{"formula": "β-Si3N4(0001) with 6.0 NH2 and 6.0 NH per nm²", "case": "band of the Si-N stretch of NH2 bonded to Hf and Si (the lower in wavenumber of 2 such; one mode per cell) at the reacting site after the step N-H* + N-HfCl3* → (N)2HfCl2* + HCl (earlier: HfCl4 binds at N-H and loses Cl as HCl), 1.5 nm² cell", "xc": "PBEsol", "remark": "another conformer than in r2SCAN+rVV10; the product may have lower forms", "mean length of the stretching bonds [Å]": 1.786}
{"formula": "bare monoclinic HfO₂ (1̄11) slab", "case": "band of the symmetric C-H stretch of CH3 bonded to Si (the higher in wavenumber of 2 such; 2 modes per cell) at the reacting site after the step SiMe3Cl → SiMe3* + Cl*, in-plane cell area of 1.3 nm²", "xc": "PBEsol", "remark": "the product may have lower forms", "mean length of the stretching bonds [Å]": 1.104}
{"formula": "bare Ir(111) surface", "case": "band of the Mo-Cl stretch of Cl bonded to Mo (one mode per cell) at the reacting site after the step MoOCl4 → MoOCl3* + Cl*, in-plane cell area of 1.0 nm²", "xc": "r2SCAN+rVV10", "remark": "the product may have lower forms", "mean length of the stretching bonds [Å]": 2.287, "Cartesian force constant between the bond's two atoms (along the bond) [eV/Å²]": 12.3, "share of the named motion in the band [%]": 78}
{"formula": "α-cristobalite SiO₂(101) slab bearing 4.9 single silanols (≡Si-OH) per square nanometer of surface", "case": "band of the Mo-O stretch of O bonded to Mo (the lower in wavenumber of 2 such; one mode per cell) at the reacting site after the step O-SiMe3* + MoO2Cl2 → O-MoO2Cl* + SiMe3Cl (earlier: SiMe3(NMe2) binds at O-H and loses NMe2 as HNMe2), in-plane cell area of 1.6 nm²", "xc": "PBEsol", "remark": "the product may have lower forms", "mean length of the stretching bonds [Å]": 1.702}
{"formula": "OH-terminated amorphous InGaZnO₄ (6.9 OH nm⁻²)", "case": "band of the Si-O stretch of O bonded to Ga and Si (one mode per cell) at the reacting site after the step O-SiH2(NEt2)* + H2O → O-SiH2(OH)* + HNEt2 (earlier: SiH2(NEt2)2 binds at O-H and loses NEt2 as HNEt2), in-plane cell area of 1.2 nm²", "xc": "rev-vdW-DF2", "remark": "one small patch, and a learned potential made the glass; the product may have lower forms", "mean length of the stretching bonds [Å]": 1.637}
{"formula": "bare Mo(110) surface", "case": "band of the Mo-O stretch of O bonded to C and three Mo (the higher in wavenumber of 2 such; one mode per cell) at the reacting site before the step OMe* → H2C=O* + H* (earlier: OMe is adsorbed alone), in-plane cell area of 1.1 nm²", "xc": "rev-vdW-DF2", "mean length of the stretching bonds [Å]": 2.134}
{"formula": "Si(111) with 100% of its topmost atoms present as Si–H (one H each)", "case": "band of the antisymmetric Hf-N stretch of N bonded to two C and Hf (mixed with the rock of CH3 bonded to C; one mode per cell) at the reacting site after the step Si-H* + Hf(NEtMe)4 → Si-Hf(NEtMe)3* + HNEtMe, in-plane cell area of 1.2 nm²", "xc": "rev-vdW-DF2", "remark": "the product may have lower forms", "mean length of the stretching bonds [Å]": 2.021}
{"formula": "bare Ru(0001) surface", "case": "band of the symmetric Ru-N stretch of NH2 bonded to two Ru (one mode per cell) at the reacting site after the step NH3 → NH2* + H* (NH3 dissociates at a bond to H), in-plane cell area of 1.0 nm²", "xc": "rev-vdW-DF2", "remark": "the product may have lower forms", "mean length of the stretching bonds [Å]": 2.107}